DFT results

Calculations on Hg6Tl (P4/mmm) with DFT (r2SCAN) yield a crystal density of 11.66 g/cm³, a formation energy ΔE_cp relative to the most competing phases of 30 meV atom⁻¹, an atomisation energy per atom of 0.68 eV atom⁻¹ and a DOS at E_F of 0.24 per eV per atom.

Calculations on LiBaP (P63/mmc) with DFT (r2SCAN) yield a crystal density of 3.77 g/cm³, a formation energy ΔE_cp relative to the most competing phases of -39 meV atom⁻¹ and an atomisation energy per atom of 3.44 eV atom⁻¹.

With r²SCAN+rVV10, we obtain for Bi3TaO8 (Pc) a crystal density of 9.26 g/cm³, a formation energy ΔE_cp relative to the most competing phases of 11 meV atom⁻¹ and an atomisation energy per atom of 5.01 eV atom⁻¹.

Calculations on AgCd2AlTe4 (I-42m) with r²SCAN+rVV10 yield a crystal density of 5.58 g/cm³, a formation energy ΔE_cp relative to the most competing phases of 1 meV atom⁻¹ and an atomisation energy per atom of 2.91 eV atom⁻¹.